Calculated properties

[HSE06 on r2SCAN geometries] amorphous In-Ga-Zn oxide (In:Ga:Zn = 5:1:3), O atom (bonded to 2 In and 2 Zn; 3.65 Å from the defect) at an O vacancy holding one H (charge -1; as H on metal; the missing O was bonded to 1 Ga and 2 Zn; nearest metals In at 1.6 Å, In at 1.8 Å, Zn at 1.9 Å, Zn at 3.5 Å and In at 3.6 Å) (remark: such values missed their lab check; a learned potential made the glass; it may ionize in a larger cell; metals trap two of the electrons, and in HSE06 such forms are almost never as stable as charge +1): oxygen-17 quadrupolar coupling C_Q = 0.92 MHz
[r2SCAN+rVV10] β-Si3N4(0001) with 6.0 OH and 6.0 NH per nm², reaction O-H* + MoF6 → O-MoF5* + HF, 1.50 nm² cell (remark: this method missed its lab check on barriers; the slab has a lower form): saddle-point energy relative to the isolated reactants = 0.35 eV
[PBEsol (partly with r2SCAN force constants) + T-matrix and Boltzmann transport] monoclinic HfO2 (P21/c), vacancy on O's site, threefold O site, neutral, 1e20 defects/cm³, axes a < b < c (remark: the same calculation in r2SCAN missed its lab check; the host's anharmonic force constants fit less well than usual; a lower structure may have been missed; this charge state may not be the stable one): lattice thermal conductivity along the a axis at 300 K = 11.6 W/m·K, phonon thermal conductivity in the b direction at 300 K = 12.9 W/m·K, κ_lat normal to the ab plane at 300 K = 10.0 W/m·K
[r2SCAN+rVV10] polar orthorhombic (Pca21) HfO2 with Gd on 6.25% of the cation sites and Ta on 6.25% of the cation sites, fully relaxed at zero stress, one Hf28Gd2Ta2O64 special quasirandom structure, uniform switching path that exchanges the polar and spacer layers (remark: not checked against measurements): end-point energy difference of the switching path (final minus initial) at fixed dopant arrangement = -2.2 meV per formula unit, c-axis spontaneous polarization, half the polarization change on switching = 53.6 μC/cm²
[HSE06-D3(BJ)//r2SCAN+rVV10] amorphous Al2O3 surface bearing 7.2 OH groups per nm², inhibitor layer of acetic acid (bound by AcOH + OH* → C2H3O2* + H2O), 1.11 nm² supercell (remark: r2SCAN+rVV10 missed its lab check on layers' densities and losses; one patch of a glass that a learned potential made; the full layer is unfavourable at 200 °C and 100 Pa; the slab has a lower form): coverage at saturation, defined by site exhaustion or by further molecules gaining over 1.1 eV less than the first = 5.4 molecules per nm²
[r2SCAN meta-GGA] Cl substituting for Si at the metastable form of the coincidence interface of Si-terminated NiSi2(111) with O-terminated α-quartz SiO2(0001), solute coverage 1 atom per 0.88 nm², 7:4 coincidence cell, 19.1° rotation, SiO2 strained 2.4% and 2.4% (remark: this method missed its lab check; an idealized interface, with no sites tried inside the SiO2; the partner has distorted; the clean interface may be only metastable; the conductor would break within itself first; the fracture surfaces are metastable; the bare oxygen-rich face may have a lower form): Rice-Wang ΔW_sep per solute, solute retained on the cleaved NiSi2 surface (< 0 embrittling) = -1.62 eV, W_sep(segregated) − W_sep(clean) per unit area, solute on the NiSi2 fracture surface = -0.30 J m⁻²
[rev-vdW-DF2] Mo(CH2CHCHCH2)2(CH2CHCCH2)(ads) → Mo(CH2CHCHCH2)2(ads) + CH2CHCCH2(ads) on Mo(110) (remark: this method missed its lab check; only an estimate, as no saddle converged; further bonds break past the saddle): E_a from the adsorbed reactant = 0.38 eV
[r2SCAN meta-GGA] Si dangling bond (backed by one Ge, one O and one Si) with added OH near the interface of HfO2/SiO2 on Si0.75Ge0.25(001) strained to Si, 0.6 Å from interface 1 into the Si0.75Ge0.25, whose upper (001) face abuts SiO2 (remark: one site in one model; shallow levels aren't counted; a lower structure may be missing): stable charge state for E_F from E_V to E_C in Si0.75Ge0.25 = 0.00 e
[r2SCAN with HSE06 band edges] Dy2O3 (Ia-3), Hf on Dy's site, on the 8a site with 6 O neighbours at a mean 2.28 Å, with the pure elements as reservoirs (remark: a lower state may be missing; the guest's 4f shell is frozen; not checked against measurements): defect formation energy at mid-gap = -0.99 eV, lowest-formation-energy charge state at midgap = 1 e
[a collision-limit estimate on PBE0-D3(BJ)] gas-phase reaction ZrCl4 → ZrCl3 + Cl (remark: not checked against measurements): log10 of an upper bound on the high-pressure rate constant in s⁻¹ at 200 °C = -34.9, log10 of an upper bound on the high-pressure rate constant in s⁻¹ at 300 °C = -25.8, log10 of an upper bound on the high-pressure rate constant in s⁻¹ at 400 °C = -19.4
[PBE0-D3(BJ)] gaseous NbBr5, 10 Pa partial pressure, N2 buffer gas at 100 Pa (remark: not checked against measurements): base-10 logarithm of the equilibrium fraction of formula units that are monomeric at 100 °C = 0.0, base-10 logarithm of the equilibrium fraction of formula units that are monomeric at 200 °C = 0.0, base-10 logarithm of the equilibrium fraction of formula units that are monomeric at 300 °C = 0.0, base-10 logarithm of the equilibrium fraction of formula units that are monomeric at 400 °C = 0.0
[r2SCAN meta-GGA] amorphous InGaZnO_x (In/Ga/Zn molar ratio 2/1/1), Zn atom (bonded to 4 O; 3.69 Å from the defect) at interstitial H (charge -1; as H on metal; nearest metals In at 1.7 Å, Zn at 2.3 Å, Ga at 3.0 Å, In at 3.4 Å and In at 3.4 Å) (remark: such values missed their lab check; a learned potential made the glass; usually not the lowest form at this charge): ⁶⁷Zn quadrupole coupling constant (C_Q) = -23.9 MHz, EFG asymmetry parameter η = 0.49
[transition-state theory on r2SCAN+rVV10] bare ruthenium(0001), tricarbonyl(2,3-dimethylbutadiene)ruthenium adsorbed on a full inhibitor layer of butanal (bound by butanal → C4H7O* + ½ H2; 3.8 per nm²), less one molecule per cell,, in-plane cell area 1.57 nm², pressure of the gas 10 Pa (remark: not checked against measurements; it binds more strongly between the inhibitors; with estimated vibrations): log10 of the equilibrium site occupancy (fraction of sites) by the intact molecule at 250 °C, neglecting reactions = -4.3
[harmonic transition-state theory on optB88-vdW//rev-vdW-DF2] the reaction Al(CH3CH(CH2)CH3)I* → AlI* + CH3CH(CH2)CH3* on Al-terminated θ-CuAl2(001) (remark: the same calculation in rev-vdW-DF2 missed its lab check on barriers): log10 of the forward rate coefficient in s⁻¹ at 200 °C = 6.3, log10 of the forward rate coefficient in s⁻¹ at 300 °C = 7.4, log10 of the forward rate coefficient in s⁻¹ at 400 °C = 8.1, log10 of the reverse rate constant in s⁻¹ at 300 °C, per site at unit coverages = 9.7
[r2SCAN meta-GGA] amorphous InGaZnO4 of low density (4.75 g/cm³), O atom (bonded to 3 In and 1 Ga; to 2 In, 1 Ga and 1 Zn without the defect; 3.57 Å from the defect) at an O vacancy (charge 0; the missing O was bonded to 2 In and 1 Zn; nearest metals In at 1.8 Å, Zn at 2.2 Å, In at 2.5 Å, Ga at 3.3 Å and In at 3.6 Å) (remark: such values missed their lab check; a learned potential made the glass; includes a lasting rearrangement of the glass): oxygen-17 quadrupolar coupling C_Q = 2.47 MHz, EFG asymmetry parameter η = 0.33
[r2SCAN+rVV10] SiO2(101) (α-cristobalite, 4.9 single silanols/nm²), band of the antisymmetric Ga-C stretch of CH3 bonded to Ga (one mode per cell) at the reacting site after the step O-H* + GaMe3 → O-GaMe2* + CH4, cell area 1.6 nm² (remark: not checked against measurements; the product may have lower forms): I_IR per cell (E ⊥ surface) = 1.2 km/mol
[r2SCAN+rVV10] octafluorocyclobutane adsorbed on bare MgO(100), associative (non-dissociative) adsorption at 0.71 nm⁻²: E_def(surface) = 0.00 eV, E(adsorbate in adsorbed geometry) − E(relaxed free adsorbate) = 0.02 eV, adsorbate-surface interaction energy E_int at the adsorbed geometry = -0.59 eV, ΔE_c,nl on adsorption (nonlocal dispersion term) = -0.31 eV
[HISS] N_O in amorphous In-Ga-Zn-O (In:Ga:Zn = 2:1:3), where the host O had one 1.78 Å bond to Ga and two bonds to Zn of 1.88 and 1.97 Å (remark: a learned potential made the glass; not checked against measurements, and a related check on crystals missed; a single hole may be bound too weakly; one site in one model): effective correlation energy U = 0.83 eV
[rev-vdW-DF2] an adlayer of HfCp on Si-terminated HfSi(210) (axes b < c < a), 1.07 nm² cell (remark: not checked against measurements): mean energy of formation per adsorbate from Hf(s), CH4(g) and H2(g) at 0.9 per nm² = 4.38 eV, mean energy of formation per adsorbate from Hf(s), CH4(g) and H2(g) at 2.8 per nm² = 4.24 eV, mean energy of formation per adsorbate from Hf(s), CH4(g) and H2(g) at 3.7 per nm² = 4.23 eV, mean energy of formation per adsorbate from Hf(s), CH4(g) and H2(g) at 4.7 per nm² = 4.59 eV
[ωB97M-V//r2SCAN+rVV10] AlMe3 adsorbed on Si(111), with one F on each top Si atom, coverage 0.87 per nm², intact (remark: not checked against measurements; an idealized termination): adsorption energy with respect to half a free trimethylaluminium dimer = 0.09 eV
[B3LYP-D4/C-PCM with no outer waters] [LaF6]³⁻(aq), octahedral structure, 2S + 1 = 1: max. harmonic vib. freq. = 347 cm⁻¹
[r2SCAN meta-GGA] hexagonal beryllium oxide (P63mc), I_2 stacking fault on (0001), compressed by 3% perpendicular to the plane, with the work term for that constant stress included (remark: not checked against measurements): fault energy per unit area = 99.7 mJ/m²
[LAK on r2SCAN geometries] non-crystalline In-Zn oxide of metal composition In:Zn = 1:5, O atom (bonded to 4 Zn; 3.60 Å from the defect) at an O vacancy holding two H (charge +2; as one H on metal and a hydroxyl; the missing O was bonded to 1 In and 3 Zn; nearest metals Zn at 1.9 Å, Zn at 2.2 Å, In at 2.3 Å, Zn at 2.8 Å and Zn at 3.1 Å) (remark: such values missed their lab check; a learned potential made the glass): oxygen-17 quadrupolar coupling C_Q = 3.06 MHz
[scalar-relativistic Hartree-Fock] an isolated pair of neutral Ne and Se atoms, lowest electronic state found, classical scattering by the repulsive part of the potential, by centre-of-mass energy (remark: not checked against measurements): σ_m at 100 eV = 2.77 Å², σ_m at 300 eV = 1.68 Å², σ_m at 1000 eV = 0.811 Å², σ_m at 3000 eV = 0.366 Å²
[LAK with a full core hole on r2SCAN geometries] amorphous In-Zn oxide (In:Zn = 1:1), O atom (neighbours Zn at 1.95 Å (which has 4 O), Zn at 2.04 Å (4 O), In at 2.21 Å (5 O), In at 2.23 Å (6 O)), defect-free, quenched sample 3, 1 eV broadening, energy scale calibrated to ZnO's measured peak (remark: not checked against measurements; a learned potential made the glass): O K-edge absorption cross section at the 1st of 4 peaks = 1.03 Mb, peak absorption cross section at the oxygen K edge (2nd peak out of 4) = 0.83 Mb, O K-edge XANES peak cross-section (peak 3 of 4) = 0.80 Mb, O K-edge XAS peak cross-section (peak 4 of 4) = 0.39 Mb
[PBE0-D3(BJ) on r2SCAN+rVV10 geometries] amorphous Al3O3N, reaction Al-N + H2O → Al-OH + H-N of one molecule with one Al-N bond, at one 1.87 Å bond picked for a low transition state, with the attacked Al bonded to 2 O and 2 N, and the leaving N to 4 Al at angles of 82°, 110° and 156° to the bond (remark: not checked against measurements; a learned potential made the glass; other bonds change too; the search is unsure in glasses with a metal): encounter complex energy relative to the infinitely separated molecule and glass = -0.14 eV
[B2GP-PLYP-D3(BJ)//ωB97X-D3(BJ)] gas-phase dissociative electron attachment e⁻ + ZrCpH → ZrH + Cp⁻ (remark: not checked against measurements; a ground state's spin is unsure): E_th (thermochemical, 0 K) = 3.12 eV
[r2SCAN on r2SCAN+rVV10 geometries] clean RuAl(110), surface Ru atom (bonded to 6 Al and 4 Ru, and to 2 O of the adsorbate; 0.1 Å above the adsorbate-free surface's top heavy atom) beside reacted O3 (split into 3 × O (on Al and Ru)), adsorption density 1.00 nm⁻² (remark: other products may be lower): Q_Bader of Ru (ground state) = -0.73 e, Ru Bader charge (core-hole state, incl. hole charge) = -0.76 e
[rev-vdW-DF2 on r2SCAN+rVV10 geometries] fluorinated silica glass (SiOF) at 7 at.% F (simulated as Si36F8O68), one N2 molecule, energetically preferred site in one glass model, centered 3.11 Å from the nearest atom of the unperturbed network, closest approach N–F at 3.07 Å (remark: not checked against measurements; the glass is a bond-switching model): incorporation energy E_inc (free-gas reference, negative means bound) = -0.28 eV
[rev-vdW-DF2] tantalum adatom on a free-standing trigonal-prismatic (2H) WSe2 monolayer (remark: the same atoms are lower as another defect; such values missed their lab check): (+/0) level relative to the valence band maximum = 0.68 eV, (+/0) level's depth below the conduction band minimum = 0.91 eV, (+1/0) transition level referenced to vacuum = -4.63 eV, (0/-) level relative to the valence band maximum = 1.40 eV, (0/-) level's depth below the conduction band minimum = 0.20 eV, (0/-1) transition level referenced to vacuum = -3.92 eV
[rev-vdW-DF2] (110) face of bare tungsten, ordered monolayer of the sulfonic acid C12H26O3S (R-SO3H → RSO3* + ½ H2, R = dodecyl), 3.54 molecules/nm², 1 per cell (remark: this kind of calculation missed its lab check; such tilts were far too large): chain tilt with respect to the substrate normal = 52 degrees
[rev-vdW-DF2] Ir(cyclo[CCHCHCHCH])(CO)2 on Ir(111): shortest bond between an Ir atom of the adsorbate and an Ir atom of the surface = 2.56 Å, closest C(ads)–Ir(surf) contact = 1.97 Å, r_max(Ir–C), adsorbate-internal bonds = 2.15 Å, r_max(C–C), adsorbate-internal bonds = 1.51 Å, r_max(C–O), adsorbate-internal bonds = 1.18 Å